{"compound": "NaAgBr4", "space_group": "P21/c", "method": "r2SCAN+rVV10", "CB effective mass m_n* within the layers [m_e]": 1.4, "DOS effective mass m_d* of the conduction band [m_e]": 1.3, "N_c at room temperature [cm^-3]": 3.7e+19, "ΔE to next CB [eV]": 0.49, "effective mass of a hole (m*_h) [m_e]": 2.7, "in-plane hole effective mass m*_h,∥ [m_e]": 4.0}
{"compound": "Hf3TeCl7", "space_group": "Cm", "method": "r2SCAN+rVV10", "CB effective mass m_n* within the layers [m_e]": 1.9, "DOS effective mass m_d* of the conduction band [m_e]": 2.3, "N_c at room temperature [cm^-3]": 8.9e+19, "energy separation to the next conduction band of the same spin [eV]": 0.24, "effective mass of a hole (m*_h) [m_e]": 8.4, "in-plane hole effective mass m*_h,∥ [m_e]": 9.7}